formula  system  functional  length of the breaking Ru-O bond in the transition state [Å]  magnitude of the TS imaginary frequency with the slab atoms held fixed [cm⁻¹]  transition-state net Bader charge of the adsorbate [e]  zero-point energy contribution to the forward activation barrier [eV]
reaction Ru(hfac)2* → Ru(hfac)* + hfac* on Ru(0001)  hfac: hexafluoroacetylacetonate  rev-vdW-DF2  2.52  39  -2.03  -0.06